bare TiN(100) surface, tricarbonyl(trimethylenemethane)ruthenium adsorbed on a full inhibitor layer of methanesulfonic acid (bound by MeSO3H → CH3SO3* + ½ H2; 5.6 per nm²), 1.78 nm² supercell; r²SCAN+rVV10 (remark: its electronic state is in doubt); smallest separation between an H atom of the molecule and an O atom of an inhibitor 2.51 Å; precursor Ru height above the top non-hydrogen atom of the undisturbed layer 4.1 Å; net Bader charge of the adsorbed molecule 0.00 e
OH-terminated amorphous SiO2 (4.1 OH nm⁻²), dicarbonyl(cyclopentadienyl)(ethyl)ruthenium adsorbed on a full inhibitor layer of acetic acid (bound by AcOH + OH* → C2H3O2* + H2O; 3.4 per nm²), 1.45 nm² supercell; r²SCAN+rVV10 (remark: one patch of a glass that a learned potential made; the slab has a lower form); smallest separation between an H atom of the molecule and an O atom of an inhibitor 2.45 Å; precursor Ru height above the top non-hydrogen atom of the undisturbed layer 0.8 Å; net Bader charge of the adsorbed molecule 0.00 e
clean Ru(0001) surface, bis(cyclopentadienyl)cobalt adsorbed on a full inhibitor layer of acetylacetone (enol) (bound by Hacac → C5H7O2* + ½ H2; 2.5 per nm²), 1.57 nm² supercell; r²SCAN+rVV10; smallest separation between an H atom of the molecule and an O atom of an inhibitor 2.30 Å; precursor Co height above the top non-hydrogen atom of the undisturbed layer -0.1 Å; net Bader charge of the adsorbed molecule 0.29 e
amorphous HfO2 with 6.7 OH per nm², (cyclopentadienyl)tris(dimethylamido)hafnium adsorbed on a full inhibitor layer of trimethoxy(phenyl)silane (bound by SiPh(OMe)3 + H* → SiC8H11O2* + CH4O; 2.5 per nm²), 1.19 nm² cell; r²SCAN+rVV10 (remark: one patch of a glass that a learned potential made); smallest separation between an H atom of the molecule and an O atom of an inhibitor 2.28 Å; precursor Hf height above the top non-hydrogen atom of the undisturbed layer 1.8 Å; net Bader charge of the adsorbed molecule 0.01 e